Calculated properties

Calculations on SrMgF4 in Cmc21 with DFT-PBE yield a static dielectric constant κ of 11.8. Calculations on ordered WS0.5Se1.5 in P3m1 ([1-100] axis strained uniaxially by -0.5%) with PBE+D3(BJ) yield a static dielectric constant κ of 13.0. With PBE+D3(BJ), we obtain for 2H-WSe2 in P63/mmc (+1.2% biaxial strain in the (0001) plane) a static dielectric constant κ of 13.4. Experiment gives unstrained WSe2 (P63/mmc) a static permittivity of 9 (along c). Calculations on beta-silicon carbide ((110)-plane biaxial strain: +1.5%) with DFT-PBEsol yield a static dielectric constant κ of 10.6. Experimentally, unstrained SiC (3C, F-43m) has a static permittivity of 9.7 (300 K). Calculations on BC2N in P222_1 ((010)-plane biaxial strain: -1.6%) with DFT-PBE yield a static dielectric constant κ of 6.6. With DFT-PBEsol, we obtain for Zn4S2SeTe in Pmm2 (-3% biaxial strain in the (010) plane, other dimensions held) (remark: doubtful) a static dielectric constant κ of 9.7. Calculations on ScGaAl2N4 in P-42m ((001)-plane biaxial strain: -0.8%) with DFT-PBEsol yield a static dielectric constant κ of 10.4. With PBE+D3(BJ), we obtain for portlandite CaH2O2 ((0001)-plane biaxial strain: +1.5%) a static dielectric constant κ of 9.6. Calculations on B2 cesium chloride with DFT (LDA) yield a static dielectric constant κ of 7.3. In the lab, it shows a static permittivity of 7.2 (infrared reflectivity oscillator fit). With DFT-PBE, we obtain for zinc-blende GaN in F-43m (at 4.5 GPa) a static dielectric constant κ of 10.6. When GaN (zincblende, F-43m) at ambient pressure is measured, the static permittivity is 9.3. Calculations on SD-Li2PNO2 ((010)-plane biaxial strain: +3%) with DFT-r2SCAN yield a static dielectric constant κ of 6.8. With DFT-PBE, we obtain for ordered Hf0.5Ti0.5O2 in P2_1/m a static dielectric constant κ of 21.4. In the lab, Hf0.5Ti0.5O2 (Pbcn) shows a static permittivity of 33.3 (ceramic, quenched (high) form).